DFT results

dielectric-dependent PBE0 gives amorphous Hf0.5Zr0.5O1.71N0.19 on Si (remark: a learned potential made the glass; this method failed its lab check) a theoretical insulator gap of 4.880 eV.